Calculated properties

Sr2NiGa5Si (Pmma)
functional: DFT-r2SCAN
density: 5.40 g/cm³
energy above the lowest-energy combination of other phases: 43 meV atom⁻¹
cohesive energy per atom: 3.51 eV per atom
density of states at the Fermi level: 0.33 per eV per atom

Ni3Pd11Sb2 (Pmmn)
functional: DFT-r2SCAN
density: 11.20 g/cm³
energy above the lowest-energy combination of other phases: 46 meV atom⁻¹
cohesive energy per atom: 4.20 eV per atom
density of states at the Fermi level: 0.59 per eV per atom

PbSnSe2 (R-3m)
functional: r²SCAN+rVV10
density: 7.20 g/cm³
energy above the lowest-energy combination of other phases: 26 meV atom⁻¹
cohesive energy per atom: 3.54 eV per atom

MnFe5 (F-43m)
functional: revTPSS
density: 8.12 g/cm³
density of states at the Fermi level: 1.20 per eV per atom

AgTiVO5 (P2_1/m)
functional: DFT-r2SCAN
density: 4.75 g/cm³
energy above the lowest-energy combination of other phases: 59 meV atom⁻¹
cohesive energy per atom: 5.65 eV per atom

YRuGaSb3 (I4/mmm)
functional: r²SCAN+rVV10
density: 7.56 g/cm³
energy above the lowest-energy combination of other phases: 42 meV atom⁻¹
cohesive energy per atom: 4.37 eV per atom
density of states at the Fermi level: 0.26 per eV per atom

MnRuCu3As (P2_1/m)
functional: DFT-r2SCAN
density: 8.81 g/cm³
energy above the lowest-energy combination of other phases: 74 meV atom⁻¹
cohesive energy per atom: 4.13 eV per atom
density of states at the Fermi level: 0.29 per eV per atom

Bi2S3 (P2_1/m), spin-restricted
functional: r²SCAN+rVV10
density: 6.60 g/cm³
cohesive energy per atom: 3.27 eV per atom
experiment: Bi2S3 (Pnma): cohesive energy = 2.89 eV per atom (heats of formation); Bi2S3 (bismuthinite, stibnite type, Pnma): density = 6.8081 g/cm³ (299 K, X-ray diffraction)

NaZnFeO3 (Cc)
functional: DFT-r2SCAN
density: 4.13 g/cm³
energy above the lowest-energy combination of other phases: 38 meV atom⁻¹
cohesive energy per atom: 4.33 eV per atom

ZrTiMn3Ni (R3m)
functional: DFT-r2SCAN
density: 6.61 g/cm³
energy above the lowest-energy combination of other phases: -5 meV atom⁻¹
cohesive energy per atom: 4.36 eV per atom
density of states at the Fermi level: 0.46 per eV per atom

MnAuF3 (P1)
functional: r²SCAN+U
density: 7.23 g/cm³
energy above the lowest-energy combination of other phases: 43 meV atom⁻¹
density of states at the Fermi level: 0.07 per eV per atom

NiZrSe5 (C2/m)
functional: r²SCAN+rVV10
density: 5.78 g/cm³
energy above the lowest-energy combination of other phases: 27 meV atom⁻¹
cohesive energy per atom: 4.32 eV per atom
density of states at the Fermi level: 0.17 per eV per atom